Simulation summary

Co3InC (Pm-3m) | r²SCAN | volume: 11 Å³/atom
Lu2Se3 (P2_1/m) | PBEsol | volume: 24 Å³/atom
CrSbSe3 (Pnma) | PBE | volume: 24 Å³/atom
U3B2N3 (Cmmm) | r²SCAN | volume: 13 Å³/atom